DFT-PBEsol run on ZnPt2 in No. 51 finished: V/N = 14.4 Å³ per atom